First-principles data

HSE06+rVV10 on r2SCAN+rVV10 geometries run on Sc adatom on free-standing 1H-WS2 monolayer with a WS_6 vacancy, one W removed with all six nearest S (remark: not checked against measurements; the empty opening is metastable; assumes that the spin changes freely; leaving the opening costs more) finished: barrier to pass through the sheet from where it lands = 0.03 eV
r2SCAN+rVV10 run on single Se atom on free-standing 1L h-BN with a one-ring hexavacancy (remark: r2SCAN+rVV10 missed the one such barrier measured; the atom falls into the opening, which then holds it; leaving the opening costs more) finished: barrier to pass through the sheet from where it lands = 0.00 eV